DFT results

Crystal	Case	Method	Remark	In 1s binding energy shift without final-state effects, relative to the In average in the defect-free film [eV]	Initial-state chemical shift of the In 1s XPS binding energy from the same atom's defect-free value [eV]
amorphous oxide of In and Zn in the atomic ratio 2:1	In atom (bonded to 6 O; to 5 O without the defect; 2.56 Å from the defect) at interstitial H (charge +1; as a hydroxyl; nearest metals In at 2.6 Å, Zn at 2.6 Å, In at 2.7 Å, In at 2.7 Å and In at 3.0 Å)	r²SCAN	not checked against measurements; a learned potential made the glass; includes a lasting rearrangement of the glass; without the cell's charged background, about 0.2 eV higher per unit of positive charge; with the core hole its sign may differ	0.18	-0.07
amorphous In-Ga oxide (In:Ga = 2:1)	In atom (bonded to 6 O; 3.92 Å from the defect) at an O vacancy holding two H (charge 0; as two H on metals; the missing O was bonded to 1 In and 2 Ga; nearest metals Ga at 2.0 Å, Ga at 2.1 Å, In at 2.4 Å, In at 2.9 Å and Ga at 3.6 Å)	r²SCAN	not checked against measurements; a learned potential made the glass; with the core hole its sign may differ	-0.14	-0.02